HSE06 predicts that orthorhombic LaNi2Zn5(010) surface (Immm) (3.6 Å slab) has a density of electronic states g(E) within roughly 0.2 eV on either side of the Fermi level of 0.246 states/eV per atom. PBEsol gives orthorhombic MgTi4N5(001) surface (Immm) (22.4 Å slab) a calculated band gap Eg of 0.00 eV. GW (G₀W₀@r²SCAN) predicts that silicon on the arsenic site in monoclinic CsH6AsC2Se2 (C2/c) (substitution level 1/4) (remark: doubtful) has a calculated largest energy gap near the Fermi level of 2.893 eV. SG4 gives a neutral Mg-on-Ag antisite in SrMgAgZn (R3m) (32-atom cell, from the pure elements) (remark: doubtful: it includes the strain energy of another functional's geometry) a formation energy E_f of 0.57 eV.